Sr2Au3Pb [R-3m]; LDA; DOS near E_F (about ±0.2 eV) 0.446 states/eV per atom
TiGe2C3 [P63mc]; PET-MAD-S 1.6+D3(BJ) (machine-learned potential); C44 65.97 GPa; isotropic Poisson ratio (VRH) 0.243; longitudinal sound speed in the polycrystalline material 7.519 km s⁻¹; transverse elastic wave velocity in the polycrystal 4.380 km s⁻¹; Θ_D (elastic) 627.1 K